Calculated properties

## α-magnesium sulphate
HSE results
calculated band gap: 7.93 eV

## Pd5InP in P4/mmm, tetragonal
r²SCAN results
calculated band gap: 0.00 eV

## La3MgO in Pm-3m
r2SCAN+rVV10 results
calculated band gap: 0.00 eV

## BaBi2O4 in C2/m, monoclinic
G0W0 with spin-orbit coupling results
calculated band gap: 4.02 eV

## Dy2O2(CO3) in Cmcm
HSE results
remark: 4f levels left out
calculated band gap: 6.01 eV

## La2IrO6 in P21/c, monoclinic
HSE results
calculated band gap: 2.00 eV

## Fe12SiB5 in I422, tetragonal
r²SCAN results
calculated band gap: 0.00 eV

## Ba3Sc2O6 in I4/mmm
HSE results
calculated band gap: 3.43 eV